At the SOGGA level, AgF3(100) (Pnma, #62) (film thickness 8.6 Å) shows a WF of 8.5 eV.
According to BEEF-vdW, a neutral Mg interstitial in MgLa2Au3Ga4 (P-4m2) (30-atom cell) has a density of states N(E) averaged over approximately EF ± 0.4 eV of 0.460 states/eV per atom.
At the WC level, δ-AuSn shows a density of states N(E) averaged over approximately EF ± 0.4 eV of 0.347 states/eV per atom.
According to OFR2, the point defect Pt(Ge) in Hf3Ge2 (P4/mbm, #127) (1-in-12 replacement) (remark: doubtful: it includes the strain energy of another functional's geometry) has a substitutional energy of 0.1 eV.
According to MS0, the neutral point defect Rh(Sc) in Sc3RhIn3Sn2 (P31m, #157) (simulation box of 27 atoms) has a density of states N(E) averaged over approximately EF ± 0.4 eV of 0.378 states/eV per atom.
According to AM05, the point defect Cd(Al) in AuCu2AlS4 (I-42m, #121) (1-in-4 replacement) (remark: doubtful: it includes the strain energy of another functional's geometry) has a substitutional energy of 2.0 eV.
At the r²SCAN level, Au substituting for Ge in kesterite Cu2ZnGeS4 (I-4) (1 in 5) shows an a-axis length of 5.317 Å, a lattice constant c of 10.56 Å, an average distance from the dopant site to its 4 nearest neighbors of 2.421 Å and a relative change in volume per atom of 0.759 %.
According to r²SCAN+SOC, a neutral Pd vacancy (next to 2 In, 2 La and 8 Pd) in LaPd6In (P4/mmm) (32-atom cell, from the pure elements) has an energy of formation of 1.1 eV.
According to WC, the neutral point defect V(O) in Li3BaTa4O12 (Im-3, #204) (simulation box of 40 atoms) has a density of states N(E) averaged over approximately EF ± 0.4 eV of 0.176 states/eV per atom.
At the PET-OMat-S (machine-learned potential) level, Mg5Hf3 (P4/mmm, #123) shows a C44 of 39.32 GPa, a ν (Hill average) of 0.274, a longitudinal acoustic velocity (polycrystalline average) of 3.854 km s⁻¹, a vt (polycrystal) of 2.151 km s⁻¹ and a θD from the mean sound velocity of 252.7 K.
According to HSE06, the neutral point defect V(Al) (next to 3 Cu and 3 Pt) in Pt2NiCuAl6 (P3m1, #156) (simulation box of 30 atoms) has a density of states N(E) averaged over approximately EF ± 0.4 eV of 0.193 states/eV per atom.
According to N12-SX, Sn3SiGe4C8 (Fmm2, #42) (remark: doubtful: it includes the strain energy of another functional's geometry) has an alloy formation enthalpy from the P-4m2 parent compounds SiGeC2 and SnGeC2 of 7.053 meV/atom.
At the PBEsol+U+SOC level, a (10-10) slab of YZn2Ga (film thickness ~7 Å, plane indexed on the ordered lattice, Gd replacing the outermost Y atoms) shows a magnetic moment per atom of 0.9 μ_B/atom.
According to HSE06, Sn substituting for Si in chalcopyrite ZnSiP2 (I-42d) (1 in 8) has a calculated largest energy gap near the Fermi level of 1.986 eV and a calculated energy gap between occupied and unoccupied states of 1.986 eV. As measured, undoped ZnSiP2 (chalcopyrite, I-42d) has a band gap of 2.1 eV.
According to HSE06, RbCuTe3 (C2/c, #15) has a density of states N(E) averaged over approximately EF ± 0.4 eV of 0.261 states/eV per atom.
At the PBEsol level, V8Ir(110) (I4/mmm, #139) (film thickness 18.8 Å) shows a specific surface energy of 3.1 J m-2.
At the r²SCAN level, a neutral Ca-on-In antisite in CaInAlS4 (Cmcm) (28-atom cell, from the pure elements) shows an energy of formation of -1.3 eV.
At the PBEsol level, Rh8LiSn15 (Imm2, #44) shows a density of states N(E) averaged over approximately EF ± 0.4 eV of 0.416 states/eV per atom.
At the PBEsol+U+D4 level, a 2D sheet of UB2O6 (C2/c, #15) (1 monolayer) shows a cleavage energy of 0.3 J m-2.
According to HSE06, the (100) surface of InAl8 (I4/mmm) (4.4 Å film) (remark: doubtful: it includes the strain energy of another functional's geometry) has a specific surface energy of 1.0 J m-2.
At the TM level, the neutral point defect V(I) in CsCaI3 (R-3c, #167) (simulation box of 30 atoms) shows a calculated largest energy gap near the Fermi level of 2.698 eV and a calculated energy gap between occupied and unoccupied states of 0.193 eV.
At the MACE-MPA-0 (machine-learned potential) level, TlGaO2 (Ima2) shows an arithmetic mean of the Voigt and Reuss shear moduli of 18.61 GPa, a Young's modulus E in the Hill approximation of 50.85 GPa, a ν (Hill average) of 0.366, a longitudinal acoustic velocity (polycrystalline average) of 3.393 km s⁻¹, a vt (polycrystal) of 1.560 km s⁻¹ and a θD from the mean sound velocity of 205.1 K.
At the SevenNet-l3i5 (machine-learned potential) level, the point defect Rh(Co) (site 1 of 2) in MgCo6Zn6 (C2/m, #12) (1-in-12 replacement) shows a substitutional energy of -0.4 eV.
According to rVV10, LaHCl2 (R3m, #160) has a ΔEf of -2.0 eV atom⁻¹.